Simulation summary

In experiments on HLiO (P4/nmm), the formation enthalpy is -484.9 kJ/mol, or -1.675 eV/atom (tetragonal, 298 K). With r2SCAN meta-GGA, we obtain for HLiO (#129) a heat of formation of -1.64 eV per atom.